{"compound": "orthorhombic LaYAu₂Ge₂", "space_group": "Imm2", "method": "PET-OMAD-S (machine-learned potential)", "remark": "doubtful: the cell and its end members may not have kept one structure", "ΔE_mix vs. P63/mmc LaAuGe and P63/mmc YAuGe [meV per atom]": 11.02}